Computed values

LaScO2Te in I4mm was studied in r2SCAN meta-GGA, where its electron band mass equals 1.48 m0.

Within HLE17, trigonal Zn3CdMg2Se6 in P3m1 is found to have an electron band mass of 0.19 m0.

Within mBEEF, monoclinic ZnBe2MgSe3S in Cm is found to have an electron band mass of 0.29 m0.

monoclinic Au2N2C2SO in Pm was studied in r2SCAN+D3(BJ), where its electron band mass equals 0.91 m0.

orthorhombic BAl3P3Sb in Amm2 was studied in SOGGA, where its electron band mass equals 0.32 m0.

Pd3PtAg2S6 in P-3m1 was studied in r2SCAN+SOC (remark: doubtful), where its electron band mass equals 0.29 m0.

cubic RhTiLiSi in F-43m was studied in rSCAN, where its electron band mass equals 0.72 m0.

Within BEEF-vdW, Li2Ba2ZrSe3S2 in C2/m is found to have an electron band mass of 0.63 m0.